{"formula": "indium nitride InN", "case": "Ag in an interstitial position", "xc": "r²SCAN", "shortest Ag–N separation, defect charge +1 [Å]": 2.29}